an independent-particle absorption spectrum (r2SCAN, shifted to HSE06's gap) predicts that O7Sn4Zn3 (space group No. 36) has a calculated blueshift of the optical absorption onset from the electronic band gap of 0.19 eV, a birefringence at a wavelength of 589 nm of 0.010 and a refractive index n (λ = 589 nm) of 2.32.